DFT results

With DFT (r2SCAN), we obtain for BaTiV₂O₈ (C2/m) a hole mass (along b) of 1.4 m_e, a hole mass (at 12° from [10−1]) of 4.2 m_e and a hole mass (at 20° from [101]) of 12 m_e.
With r2SCAN+U, we obtain for Y5V2O12 (C2/m) a hole mass (along b) of 3.3 m_e.